First-principles data

- α-quartz SiO2 in P3221, As on Si's site next to interstitial O, charge 0, spin 1/2, about C1 symmetry, nucleus: Si with 4 O at 1.60 to 1.61 Å, 3.57 Å from the atom with the most spin: PBEsol on HSE06 geometries (remark: the isotropic part lacks core polarization) isotropic hyperfine constant a(²⁹Si) 2.97 MHz, anisotropic HF interaction constant b for ²⁹Si (defined by A∥ = a + 2b) -0.27 MHz
- silicon, Te–vacancy pair (Te_Si–v_Si), charge -1, spin 1/2, about Cs symmetry, nucleus: Si with 4 Si at 2.36 to 2.37 Å, 6.15 Å from the atom with the most spin, mean of 2 alike: PBEsol on HSE06 geometries (remark: the isotropic part lacks core polarization) isotropic hyperfine constant a(²⁹Si) -8.28 MHz, anisotropic HF interaction constant b for ²⁹Si (defined by A∥ = a + 2b) -1.52 MHz
- 4H-silicon carbide, F substituting for C (F_C), 4H polytype, charge 0, spin 1/2, on the quasi-cubic site of C, about Cs symmetry, nucleus: Si with 4 C at 1.88 to 1.89 Å, 4.93 Å from the atom with the most spin, mean of 2 alike: r²SCAN on HSE06 geometries (remark: the isotropic part lacks core polarization) isotropic hyperfine constant a(²⁹Si) -23.6 MHz, anisotropic HF interaction constant b for ²⁹Si (defined by A∥ = a + 2b) -1.31 MHz
- β-silicon nitride in No. 176, Ge–vacancy complex (Ge_Si–v_N), charge -2, spin 1/2, on the N site with 3 Si at a mean 1.74 Å, about Cs symmetry, nucleus: Si with 4 N at 1.72 to 1.75 Å, 5.16 Å from the atom with the most spin, mean of 2 alike: HSE06 (remark: the isotropic part lacks core polarization) isotropic hyperfine constant a(²⁹Si) -4.95 MHz, anisotropic HF interaction constant b for ²⁹Si (defined by A∥ = a + 2b) -0.88 MHz
- sinoite (disilicon dinitride oxide), O–vacancy complex (O_N–v_Si), charge -2, spin 1/2, about C1 symmetry, nucleus: Si with 2 O at 1.65 to 1.67 Å and 2 N at 1.66 to 1.75 Å, part of the defect, 1.66 Å from the atom with the most spin: r²SCAN on HSE06 geometries (remark: the isotropic part lacks core polarization) isotropic hyperfine constant a(²⁹Si) 23.4 MHz, anisotropic HF interaction constant b for ²⁹Si (defined by A∥ = a + 2b) -2.37 MHz